Computed values

| Crystal | Symmetry | Method | Remark | Result |
|---|---|---|---|---|
| samarium vanadate | I4₁/a, No. 88 | G0W0 with the Bethe-Salpeter equation (from r2SCAN) | 4f levels left out | computed optical gap E_opt from G_0W_0 plus the Bethe-Salpeter equation 3.69 eV; lowest direct excitonic transition energy from G₀W₀ and the Bethe–Salpeter equation 3.71 eV; computed Eb of the optical-gap exciton 1.27 eV |
| Ni5SiB | P4/mmm | DFT-r2SCAN | the magnetic order is undecided | maximum local magnetic moment 0.10 μ_B; magnetisation μ0M 0.07 T; magnitude of the spin polarisation of the Fermi-level density of states 40 %; energy of the lowest non-ferromagnetic order relative to the ferromagnetic state 1 meV per magnetic atom |